Computed values

Ag5 Au5 Ba2 (space group Pmmm, No. 47); r2SCAN-L; electronic density of states near the Fermi level (within about 0.4 eV) 0.384 states/eV per atom
C7 Hf5 Ti2 (space group P1̄, No. 2); DFT (LDA); electronic density of states near the Fermi level (within about 0.4 eV) 0.160 states/eV per atom